Computed values

monoclinic CoCaGe (C2/m, #12), 6 GPa; DFT-r2SCAN; volume: 18.0 A^3/atom
monoclinic Co2Au2TeO6 (C2/m, #12), (010) biaxial strain, ε = +4.5%; DFT-r2SCAN; volume: 14.7 A^3/atom
tetragonal GaNi3 (I4/mmm, #139); optB86b-vdW; volume: 11.2 A^3/atom
tetragonal Pt7MnSi2 (I4/mmm, #139), uniaxially strained by -1% along [001]; PET-OMat-S (machine-learned potential); volume: 15.5 A^3/atom
monoclinic Co3BSbO7 (Cm, #8); PBE+U; volume: 12.1 A^3/atom
monoclinic Ga5InNi4 (Cm, #8); PET-OMat-S (machine-learned potential); volume: 14.8 A^3/atom
tetragonal CdGeBi2 (I-42d, #122); DFT-PBEsol; volume: 34.2 A^3/atom
trigonal CGe13Si2 (P3m1, #156), (0001) biaxial strain, ε = +1%; DFT-PBEsol; volume: 21.5 A^3/atom
Mg3Pt2Al4 (C2/m); DFT-PBEsol; volume: 16.9 A^3/atom
cubic Al4MgY (F-43m, #216); HSE12s; volume: 19.5 A^3/atom
orthorhombic SnCoCuAg (Pmmm, #47); PBEsol+SOC; volume: 14.5 A^3/atom
tetragonal FeAgP (P4/nmm, #129), 1.5 GPa; DFT-PBEsol; volume: 13.3 A^3/atom